When GeSiO₃ in Pm3̄m, No. 221 is calculated with GGA-PBEsol, the shear modulus (Hill average) is 141.2 GPa, the Young's modulus (Hill average) is 354.2 GPa, the elastic constant C11 is 360.9 GPa, the elastic constant C12 is 179.6 GPa and the elastic constant C44 is 190.2 GPa. When ordered Sn₀.₅Ge₀.₅C₇ in Amm2, No. 38 is calculated with SevenNet-0 (machine-learned potential), the shear modulus (Hill average) is 201.9 GPa, the Young's modulus (Hill average) is 503.5 GPa, the Poisson's ratio (Hill average) is 0.247, the longitudinal speed of sound in a polycrystal is 10.66 km/s, the transverse speed of sound in a polycrystal is 6.183 km/s and the elastic Debye temperature is 1065 K. When marcasite RuP₂ is calculated with LDA, the shear modulus (Hill average) is 148.9 GPa, the Young's modulus (Hill average) is 360.6 GPa, the Poisson's ratio (Hill average) is 0.211, the longitudinal speed of sound in a polycrystal is 8.006 km/s and the transverse speed of sound in a polycrystal is 4.843 km/s. We ran PET-OMat-S (machine-learned potential) on CrMo₅N₆ in P3̄m1, No. 164 and found that its shear modulus (Hill average) is 199.3 GPa, its Young's modulus (Hill average) is 494.0 GPa, its elastic constant C11 is 477.3 GPa, its elastic constant C12 is 165.4 GPa, its elastic constant C13 is 231.4 GPa and its elastic constant C33 is 714.2 GPa. We ran MACE-MPA-0 (machine-learned potential) on Mn2CoPdNi4 in Pmmm and found that its shear modulus (Hill average) is 92.24 GPa, its Young's modulus (Hill average) is 235.5 GPa, its Poisson's ratio (Hill average) is 0.276, its longitudinal speed of sound in a polycrystal is 5.844 km/s, its transverse speed of sound in a polycrystal is 3.249 km/s and its elastic Debye temperature is 469.0 K. We ran MACE-MPA-0 (machine-learned potential) on BaSrNbTiO6 in Pmmm and found that its shear modulus (Hill average) is 86.74 GPa, its Young's modulus (Hill average) is 220.7 GPa, its Poisson's ratio (Hill average) is 0.272, its longitudinal speed of sound in a polycrystal is 6.951 km/s, its transverse speed of sound in a polycrystal is 3.889 km/s and its elastic Debye temperature is 543.0 K. We ran MACE-MPA-0 (machine-learned potential) on Zr₄VCr₂N₇ in C2/m, No. 12 and found that its shear modulus (Hill average) is 104.1 GPa, its Young's modulus (Hill average) is 268.3 GPa, its Poisson's ratio (Hill average) is 0.289, its longitudinal speed of sound in a polycrystal is 7.213 km/s, its transverse speed of sound in a polycrystal is 3.929 km/s and its elastic Debye temperature is 589.0 K. We ran GGA-PBEsol on ZrAl3-type Pd3In in I4/mmm (started as I4/mmm (form 1)) and found that its shear modulus (Hill average) is 56.74 GPa, its Young's modulus (Hill average) is 153.5 GPa, its elastic constant C11 is 228.2 GPa, its elastic constant C12 is 130.3 GPa, its elastic constant C13 is 158.4 GPa and its elastic constant C33 is 208.9 GPa. We ran MEAM (force field) on MnFeCo₆ in P4/mmm, No. 123 and found that its shear modulus (Hill average) is 77.48 GPa, its Young's modulus (Hill average) is 205.9 GPa, its elastic constant C11 is 267.5 GPa, its elastic constant C12 is 170.3 GPa, its elastic constant C13 is 164.9 GPa and its elastic constant C33 is 266.6 GPa. When MnFeB₂ in P2₁/m, No. 11 is calculated with MACE-MPA-0 (machine-learned potential), the shear modulus (Hill average) is 178.7 GPa and the Young's modulus (Hill average) is 424.3 GPa. We ran PET-OMat-S (machine-learned potential) on Ni₃O₂F₄ in Pmn2₁, No. 31 (remark: not the ground state) and found that its shear modulus (Hill average) is 44.66 GPa, its Young's modulus (Hill average) is 115.8 GPa, its Poisson's ratio (Hill average) is 0.296, its longitudinal speed of sound in a polycrystal is 5.741 km/s, its transverse speed of sound in a polycrystal is 3.091 km/s and its elastic Debye temperature is 459.0 K. We ran SevenNet-0 (machine-learned potential) on In2GaP3 in Cc and found that its shear modulus (Hill average) is 28.31 GPa, its Young's modulus (Hill average) is 73.68 GPa, its Poisson's ratio (Hill average) is 0.301, its Vickers hardness (empirical estimate) is 4.275 GPa, its longitudinal speed of sound in a polycrystal is 4.725 km/s and its transverse speed of sound in a polycrystal is 2.520 km/s. We ran MACE-MPA-0 (machine-learned potential) on GaInAl2N4 in P2/m and found that its shear modulus (Hill average) is 125.6 GPa, its Young's modulus (Hill average) is 319.2 GPa, its Poisson's ratio (Hill average) is 0.271, its longitudinal speed of sound in a polycrystal is 8.084 km/s, its transverse speed of sound in a polycrystal is 4.531 km/s and its elastic Debye temperature is 697.0 K. When GaAs in P63mc (on the lattice of InAs) is calculated with PET-OMAD-S (machine-learned potential), the shear modulus (Hill average) is 27.77 GPa, the Young's modulus (Hill average) is 57.10 GPa, the elastic constant C11 is 58.62 GPa, the elastic constant C12 is 3.57 GPa, the elastic constant C13 is -1.60 GPa and the elastic constant C33 is 63.45 GPa. Experiment gives unstrained GaAs (F-43m) a shear modulus of 46.6 GPa. Experiment gives unstrained GaAs (zincblende, F-43m) a Young's modulus of 120 GPa. We ran PET-OMAD-S (machine-learned potential) on ordered Ta₀.₅Nb₀.₅As₀.₅P₀.₅ in Cm, No. 8 and found that its shear modulus (Hill average) is 92.24 GPa and its Young's modulus (Hill average) is 235.8 GPa. When GaAl₂AsSb₂ in Cm, No. 8 is calculated with MACE-MPA-0 (machine-learned potential), the shear modulus (Hill average) is 27.17 GPa, the Young's modulus (Hill average) is 69.88 GPa, the Poisson's ratio (Hill average) is 0.286, the Vickers hardness (empirical estimate) is 4.102 GPa, the longitudinal speed of sound in a polycrystal is 4.514 km/s and the transverse speed of sound in a polycrystal is 2.471 km/s.